formula  space group  case  functional  remark  result
MnFe  P4/mmm  +2.4% uniaxial strain along [001]  r2SCAN  doubtful  DOS within ~0.2 eV of E_F 1.419 states/eV per atom; average Fermi velocity 3.296 10⁵ m/s; total energy per atom referenced to zero strain 4.887 meV atom⁻¹; stress along the uniaxial loading direction (positive for tension) 6.631 GPa
TiOsAs  P31m, no. 157  -  LDA  doubtful: the cell's symmetry or starting geometry may have kept it from a lower structure  DOS within ~0.2 eV of E_F 0.737 states/eV per atom
Ti2GaAl  Cmmm  +1.5% biaxial strain in the (100) plane  PBE  -  DOS within ~0.2 eV of E_F 0.837 states/eV per atom; average Fermi velocity 3.238 10⁵ m/s; total energy per atom referenced to zero strain 4.806 meV atom⁻¹; average of the two in-plane principal stresses (tension taken as positive) 3.128 GPa
Ga3N2Sb  P3m1  +1.5% biaxial strain in the (0001) plane  MS2  doubtful: the k-mesh, or the interpolation on it, may be too coarse  DOS within ~0.2 eV of E_F 0.184 states/eV per atom
B2 YCu  -  on the lattice of YRh  PBEsol  doubtful  DOS within ~0.2 eV of E_F 0.554 states/eV per atom; average Fermi velocity 6.108 10⁵ m/s
Si3C2Ge  Imm2, no. 44  -3% biaxial strain in the (001) plane  PBE  -  DOS within ~0.2 eV of E_F 0.130 states/eV per atom; average of the two in-plane principal stresses (tension taken as positive) -6.755 GPa
GdYAs2  R-3m, no. 166  -  PBEsol+U  -  DOS within ~0.2 eV of E_F 0.121 states/eV per atom; spin polarisation in the vicinity of the Fermi level 8.36 %; maximum local spin moment 7.034 μB
Ga2SeTe2  -  nanosheet  PBEsol  -  DOS within ~0.2 eV of E_F 0.368 states/eV per atom